Simulation summary

(NO<sub>2</sub>)IrF<sub>6</sub> [#65] by r2SCAN+rVV10 → conduction-band effective mass 41.00 m_0
Cs<sub>2</sub>SeBr<sub>4</sub>Cl<sub>2</sub> [#139] by r2SCAN+rVV10 → conduction-band effective mass 0.48 m_0
RbLaCr2O8 [P4/nnc] by DFT-r2SCAN → conduction-band effective mass 2.20 m_0
CaLaMo<sub>2</sub>O<sub>6</sub> [#6] by r2SCAN+U → conduction-band effective mass 2.40 m_0
LiCdWF<sub>8</sub> [#82] by r2SCAN+U → conduction-band effective mass 7.20 m_0
Ga<sub>2</sub>SbS<sub>4</sub> [#126] by DFT-r2SCAN → conduction-band effective mass 2.90 m_0
SrLaGaO4 [Cmcm] by DFT-r2SCAN → conduction-band effective mass 0.65 m_0
Cs3Mg2CdF9 [P-3m1] by DFT-r2SCAN → conduction-band effective mass 0.68 m_0
gamma-manganese(IV) oxide [#12] by r2SCAN+U → conduction-band effective mass 1.00 m_0
C<sub>10</sub>H<sub>18</sub>O<sub>5</sub> [#5] by r2SCAN+rVV10 → conduction-band effective mass 1.70 m_0
Li<sub>5</sub>SbS [#123] by DFT-r2SCAN → conduction-band effective mass 0.46 m_0
LaPO4 [I41/amd] by DFT-r2SCAN → conduction-band effective mass 9.80 m_0
K<sub>2</sub>MgHfTe<sub>4</sub> [#10] by r2SCAN+rVV10 → conduction-band effective mass 0.44 m_0
Rb3LiCe2O6 [C2/m] by DFT-r2SCAN → conduction-band effective mass 22.00 m_0
Li5Ni3Mn2O10 [P-1] by r2SCAN+U → conduction-band effective mass 7.30 m_0
CsZnPO<sub>4</sub> (caesium zinc phosphate) [#33] by DFT-r2SCAN → conduction-band effective mass 0.47 m_0
LuBiO<sub>4</sub> [#14] by DFT-r2SCAN → conduction-band effective mass 0.37 m_0
C14H30CuN8O2S2 [P-1] by r2SCAN+rVV10 → conduction-band effective mass 8.10 m_0
NaLiPuCl<sub>5</sub> [#15] by r2SCAN+rVV10 → conduction-band effective mass 16.00 m_0
Se2Br2 [Aea2] by r2SCAN+rVV10 → conduction-band effective mass 1.70 m_0
BaTmAgSe<sub>3</sub> [#63] by r2SCAN+rVV10 → conduction-band effective mass 0.63 m_0
Ba<sub>2</sub>PmSbO<sub>6</sub> [#225] by DFT-r2SCAN → conduction-band effective mass 0.41 m_0
ScSnMoO<sub>6</sub> [#102] by r2SCAN+U → conduction-band effective mass 7.00 m_0
Li2NbO3 [C2/m] by DFT-r2SCAN → conduction-band effective mass 2.20 m_0
C<sub>7</sub>H<sub>13</sub>Cl<sub>2</sub>Mo<sub>2</sub>NO<sub>6</sub> [#2] by r2SCAN+rVV10 → conduction-band effective mass 24.00 m_0
C5H2Cl2N4 [P212121] by r2SCAN+rVV10 → conduction-band effective mass 3.50 m_0
Li<sub>3</sub>Ba<sub>2</sub>NbN<sub>4</sub> [#15] by DFT-r2SCAN → conduction-band effective mass 1.70 m_0
Rb<sub>6</sub>AtCl<sub>5</sub> [#12] by r2SCAN+rVV10 → conduction-band effective mass 0.40 m_0
NaP<sub>2</sub> [#12] by DFT-r2SCAN → conduction-band effective mass 0.42 m_0
BaAgScTe<sub>2</sub>Se [#63] by r2SCAN+rVV10 → conduction-band effective mass 0.65 m_0
RbAuI<sub>2</sub> [#166] by r2SCAN+rVV10 → conduction-band effective mass 0.55 m_0
Rb<sub>2</sub>SiTeSeS [#12] by r2SCAN+rVV10 → conduction-band effective mass 1.00 m_0